Calculated properties

| crystal | case | method | remark | result |
|---|---|---|---|---|
| aqueous reaction NH2OH + H14Si9 (SMILES [SiH2]1[SiH]2[SiH2][SiH]3[SiH2][SiH]1[SiH2][SiH]3[SiH2]2) → H15NOSi9 (SMILES NO[Si]12[SiH2][SiH]3[SiH2][SiH]([SiH2][SiH]1[SiH2]3)[SiH2]2) + H2 | undissociated solutes at 1 mol L⁻¹ in pure water, no explicit solvent molecules | LC-ωPBE-D3(BJ)/SMD//B3LYP-D4 | checked against only a few measurements | G(products) − G(reactants) at 25 °C -25.0 kJ mol⁻¹ |
| conversion of S(O)2(OH)(OOH) and SiH(GeH3)3 to H2SO4 and Si(OH)(GeH3)3 in an aqueous medium | undissociated solutes at 1 mol L⁻¹ in pure water, no explicit solvent molecules | ωB97M-V/C-PCM//B3LYP-D4 | checked against only a few measurements | G(products) − G(reactants) at 25 °C -415.7 kJ mol⁻¹ |
| the aqueous reaction S(O)2(OH)(OOH) + SiH(OH)3 → H2SO4 + Si(OH)4 | undissociated molecules at 1 mol/L in pure water, no explicit solvent | LC-ωPBE-D3(BJ)/SMD//B3LYP-D4 | checked against only a few measurements | G(products) − G(reactants) at 25 °C -472.4 kJ mol⁻¹ |
| aqueous reaction CH3C(O)OOH + H12OSi6 (SMILES O[SiH]1[SiH2][SiH2][SiH2][SiH2][SiH2]1) → CH3COOH + H12O2Si6 (SMILES O[SiH]1O[SiH2][SiH2][SiH2][SiH2][SiH2]1) | undissociated solutes at 1 mol L⁻¹ in pure water, no explicit solvent molecules | LC-ωPBE-D3(BJ)/SMD//B3LYP-D4 | checked against only a few measurements | G(products) − G(reactants) at 25 °C -507.8 kJ mol⁻¹ |
| conversion of S(O)2(OH)(OOH) and SiH2(OH)(GeH3) to H2SO4 and SiH2(OH)(OGeH3) in an aqueous medium | undissociated solutes at 1 mol L⁻¹ in pure water, no explicit solvent molecules | ωB97M-V/C-PCM//B3LYP-D4 | checked against only a few measurements | G(products) − G(reactants) at 25 °C -479.9 kJ mol⁻¹ |
| the aqueous reaction H3PO4 + Si(OH)2(CH2OH)(OSiH3) → Si(OH)2(CH2OH)(OP(O)(OH)2) + SiH3(OH) | undissociated molecules at 1 mol/L in pure water, no explicit solvent | ωB97M-V/SMD//B3LYP-D4 | checked against only a few measurements | G(products) − G(reactants) at 25 °C -0.2 kJ mol⁻¹; change in electronic energy on reaction -8.4 kJ mol⁻¹ |
| conversion of SiF3(NHCH3) and H2O to CH3(NH2) and SiF3(OH) in an aqueous medium | undissociated solutes at 1 mol L⁻¹ in pure water, no explicit solvent molecules | ωB97M-V/C-PCM//B3LYP-D4 | checked against only a few measurements | G(products) − G(reactants) at 25 °C -38.9 kJ mol⁻¹ |
| conversion of CH3C(O)OOH and SiF2(OH)(CH3) to CH3COOH and SiF2(OH)(OCH3) in an aqueous medium | undissociated solutes at 1 mol L⁻¹ in pure water, no explicit solvent molecules | PBE0-D3(BJ)/SMD//B3LYP-D4 | checked against only a few measurements | G(products) − G(reactants) at 25 °C -309.8 kJ mol⁻¹ |
| reaction H2O2 + Si(OH)3(OIn(OH)2(H2O)) → In(OH)2(OOH)(H2O) + Si(OH)4 in aqueous solution | undissociated solutes at 1 mol L⁻¹ in pure water, no explicit solvent molecules | ωB97M-V/C-PCM//B3LYP-D4 | checked against only a few measurements | G(products) − G(reactants) at 25 °C 30.9 kJ mol⁻¹ |
| aqueous conversion of CH3C(O)OOH + Si(OH)3(Si(GeH3)3) into CH3COOH + Si(OH)3(OSi(GeH3)3) | undissociated solutes at 1 mol L⁻¹ in pure water, no explicit solvent molecules | ωB97M-V/SMD//B3LYP-D4 | checked against only a few measurements | G(products) − G(reactants) at 25 °C -518.5 kJ mol⁻¹; change in electronic energy on reaction -524.2 kJ mol⁻¹ |
| reaction HF + Al(NH2)2(NH3)(NHAl(NH2)2(NH3)) → AlF(NH2)2(NH3) + Al(NH2)3(NH3) in aqueous solution | undissociated solutes at 1 mol L⁻¹ in pure water, no explicit solvent molecules | LC-ωPBE-D3(BJ)/SMD//B3LYP-D4 | checked against only a few measurements; the continuum hydrates HF too weakly | G(products) − G(reactants) at 25 °C -110.7 kJ mol⁻¹ |
| aqueous reaction CH3C(O)OOH + H16GeSi9 (SMILES [SiH2]1[SiH]2[SiH2][SiH]3[SiH2][SiH]1[SiH2][SiH]([SiH2]2)[GeH2]3) → CH3COOH + H16GeOSi9 (SMILES [O]1[GeH2][SiH]2[SiH2][SiH]3[SiH2][SiH]1[SiH2][SiH]([SiH2]3)[SiH2]2) | undissociated solutes at 1 mol L⁻¹ in pure water, no explicit solvent molecules | PBE0-D3(BJ)/SMD//B3LYP-D4 | checked against only a few measurements | G(products) − G(reactants) at 25 °C -372.4 kJ mol⁻¹ |
| the aqueous reaction S(O)2(OH)(OOH) + SiH(OH)2(GeH3) → H2SO4 + SiH(OH)2(OGeH3) | undissociated molecules at 1 mol/L in pure water, no explicit solvent | DLPNO-CCSD(T)/CBS//B3LYP-D4 plus ωB97M-V/SMD solvation | checked against only a few measurements | G(products) − G(reactants) at 25 °C -501.7 kJ mol⁻¹ |
| the aqueous reaction NH2OH + Si2H6 → SiH2(ONH2)(SiH3) + H2 | undissociated molecules at 1 mol/L in pure water, no explicit solvent | ωB97M-V/SMD//B3LYP-D4 | checked against only a few measurements | G(products) − G(reactants) at 25 °C -39.8 kJ mol⁻¹; change in electronic energy on reaction -39.0 kJ mol⁻¹ |
| conversion of HF and Si(OH)(GeH3)2(SiH3) to SiF(OH)(GeH3)(SiH3) and GeH4 in an aqueous medium | undissociated solutes at 1 mol L⁻¹ in pure water, no explicit solvent molecules | PBE0-D3(BJ)/SMD//B3LYP-D4 | checked against only a few measurements; the continuum hydrates HF too weakly | G(products) − G(reactants) at 25 °C -98.6 kJ mol⁻¹ |
| conversion of HCl and Hf(OH)3(OHfF3) to HfF3Cl and Hf(OH)4 in an aqueous medium | undissociated solutes at 1 mol L⁻¹ in pure water, no explicit solvent molecules | LC-ωPBE-D3(BJ)/SMD//B3LYP-D4 | checked against only a few measurements | G(products) − G(reactants) at 25 °C -1.1 kJ mol⁻¹ |
| conversion of H2O and Cd(OH)(SH)(H2O)2 to H2S and Cd(OH)2(H2O)2 in an aqueous medium | undissociated solutes at 1 mol L⁻¹ in pure water, no explicit solvent molecules | ωB97M-V/C-PCM//B3LYP-D4 | checked against only a few measurements | G(products) − G(reactants) at 25 °C 73.2 kJ mol⁻¹ |
| conversion of H2O and Al(OH)2(NH2)(H2O) to NH3 and Al(OH)3(H2O) in an aqueous medium | undissociated solutes at 1 mol L⁻¹ in pure water, no explicit solvent molecules | DLPNO-CCSD(T)/CBS//B3LYP-D4 plus ωB97M-V/SMD solvation | checked against only a few measurements | G(products) − G(reactants) at 25 °C 25.6 kJ mol⁻¹ |
| aqueous-phase reaction of Al(OH)2(NHAlF(OH)(H2O))(H2O) with H2O to give Al(OH)2(NH2)(H2O) and AlF(OH)2(H2O) | undissociated solutes at 1 mol L⁻¹ in pure water, no explicit solvent molecules | DLPNO-CCSD(T)/CBS//B3LYP-D4 plus ωB97M-V/SMD solvation | checked against only a few measurements | G(products) − G(reactants) at 25 °C -35.3 kJ mol⁻¹ |
| aqueous-phase conversion of CH3COOH and Zr(OH)3(OZr(OH)3) to Zr(OH)3(OC(O)(CH3)) and Zr(OH)4 | undissociated solutes at 1 mol L⁻¹ in pure water, no explicit solvent molecules | LC-ωPBE-D3(BJ)/SMD//B3LYP-D4 | checked against only a few measurements | G(products) − G(reactants) at 25 °C 6.9 kJ mol⁻¹ |
| aqueous reaction HF + H16GeOSi9 (SMILES O[Si]12[SiH2][SiH]3[SiH2][SiH]([SiH2][SiH]([SiH2]3)[GeH2]1)[SiH2]2) → H17FGeOSi9 (SMILES O[Si]1(F)[SiH2][SiH]2[SiH2][SiH]([GeH3])[SiH2][SiH]([SiH2]2)[SiH2]1) | undissociated solutes at 1 mol L⁻¹ in pure water, no explicit solvent molecules | r2SCAN-D4/SMD//B3LYP-D4 | checked against only a few measurements; the continuum hydrates HF too weakly | G(products) − G(reactants) at 25 °C -70.8 kJ mol⁻¹ |
| conversion of H2O and Al(OH)2(PH2)(H2O) to PH3 and Al(OH)3(H2O) in an aqueous medium | undissociated solutes at 1 mol L⁻¹ in pure water, no explicit solvent molecules | PBE0-D3(BJ)/SMD//B3LYP-D4 | checked against only a few measurements | G(products) − G(reactants) at 25 °C -80.6 kJ mol⁻¹ |
| reaction between Si(CH3)2(CH2Cl)(OSiH3) and H3PO4 in aqueous solution giving Si(CH3)2(CH2Cl)(OP(O)(OH)2) and SiH3(OH) | undissociated solutes at 1 mol L⁻¹ in pure water, no explicit solvent molecules | PBE0-D3(BJ)/SMD//B3LYP-D4 | checked against only a few measurements | G(products) − G(reactants) at 25 °C 3.6 kJ mol⁻¹ |
| aqueous-phase reaction of In(OH)2(NHInF2(H2O))(H2O) with HF to give In(OH)2(NH2)(H2O) and InF3(H2O) | undissociated solutes at 1 mol L⁻¹ in pure water, no explicit solvent molecules | LC-ωPBE-D3(BJ)/SMD//B3LYP-D4 | checked against only a few measurements; the continuum hydrates HF too weakly | G(products) − G(reactants) at 25 °C -21.9 kJ mol⁻¹ |
| aqueous reaction SiF3(N(CH3)(SiH3)) + H3PO4 → SiH3(NHCH3) + SiF3(OP(O)(OH)2) | undissociated solutes at 1 mol L⁻¹ in pure water, no explicit solvent molecules | ωB97M-V/SMD//B3LYP-D4 | checked against only a few measurements | G(products) − G(reactants) at 25 °C -10.2 kJ mol⁻¹; change in electronic energy on reaction -10.1 kJ mol⁻¹ |
| aqueous reaction B(NH2)2(NHB(NH2)2) + H3PO4 → B(NH2)3 + P(O)(OH)2(OB(NH2)2) | undissociated solutes at 1 mol L⁻¹ in pure water, no explicit solvent molecules | ωB97M-V/C-PCM//B3LYP-D4 | checked against only a few measurements | G(products) − G(reactants) at 25 °C -38.7 kJ mol⁻¹ |
| Si(OH)3(OP(O)(OH)2) + H2O2 → H3PO4 + Si(OH)3(OOH) (in water) | undissociated solutes at 1 mol L⁻¹ in pure water, no explicit solvent molecules | ωB97M-V/SMD//B3LYP-D4 | checked against only a few measurements | G(products) − G(reactants) at 25 °C 16.4 kJ mol⁻¹; change in electronic energy on reaction 26.0 kJ mol⁻¹ |
| the aqueous reaction HF + SiF3(CH2OH) → CH3OH + SiF4 | undissociated molecules at 1 mol/L in pure water, no explicit solvent | PBE0-D3(BJ)/SMD//B3LYP-D4 | checked against only a few measurements; the continuum hydrates HF too weakly | G(products) − G(reactants) at 25 °C -116.5 kJ mol⁻¹ |
| the aqueous reaction HOCl + SiH3(GeH3) → HCl + GeH2(OH)(SiH3) | undissociated molecules at 1 mol/L in pure water, no explicit solvent | ωB97M-V/SMD//B3LYP-D4 | checked against only a few measurements | G(products) − G(reactants) at 25 °C -266.6 kJ mol⁻¹; change in electronic energy on reaction -272.6 kJ mol⁻¹ |
| reaction H2O + Ta(O)(OH)2(NHTa(O)(OH)2) → Ta(O)(OH)2(NH2) + Ta(O)(OH)3 in aqueous solution | undissociated solutes at 1 mol L⁻¹ in pure water, no explicit solvent molecules | ωB97M-V/SMD//B3LYP-D4 | checked against only a few measurements | G(products) − G(reactants) at 25 °C -48.8 kJ mol⁻¹; change in electronic energy on reaction -28.2 kJ mol⁻¹ |
| conversion of H2O and Si(OH)3(SiH2F) to SiH3F and Si(OH)4 in an aqueous medium | undissociated solutes at 1 mol L⁻¹ in pure water, no explicit solvent molecules | PBE0-D3(BJ)/SMD//B3LYP-D4 | checked against only a few measurements | G(products) − G(reactants) at 25 °C -117.8 kJ mol⁻¹ |
| aqueous reaction HF + H5FO9Si6 (SMILES F[Si]12O[SiH]3O[SiH]4O[SiH](O3)O[SiH](O[SiH](O4)O1)O2) → H6F2O9Si6 (SMILES O[SiH]1O[SiH]2O[SiH](O1)O[SiH]1O[SiH](O2)O[Si](F)(F)O1) | undissociated solutes at 1 mol L⁻¹ in pure water, no explicit solvent molecules | PBE0-D3(BJ)/SMD//B3LYP-D4 | checked against only a few measurements; the continuum hydrates HF too weakly | G(products) − G(reactants) at 25 °C -12.5 kJ mol⁻¹ |